Computed values

When Mg replacing Li in KLi4NbO5 (P-1) (Wyckoff 2i, x = 0.16, y = -0.0, z = 0.38, growth conditions giving the defect its lowest formation energy) is calculated with r2SCAN with HSE06 band edges, the energy of defect formation with the Fermi level at the gap centre is -0.11 eV. We ran r2SCAN+rVV10 with HSE06 band edges on Li replacing Mg in Ca2MgAs2 (Cmc2_1) (under the most favorable growth conditions for the defect) and found that its energy of defect formation with the Fermi level at the gap centre is 0.17 eV. When Mg replacing Cu in AgCu2SbS4 (I-42m) (under the most favorable growth conditions for the defect) is calculated with r2SCAN with HSE06 band edges (remark: further charges may be stable), the energy of defect formation with the Fermi level at the gap centre is 0.53 eV. We ran r2SCAN with HSE06 band edges on a Bi vacancy defect in orthorhombic Bi2SiO5 (Cmc2_1) (under the most favorable growth conditions for the defect) (remark: further charges may be stable) and found that its energy of defect formation with the Fermi level at the gap centre is 2.29 eV.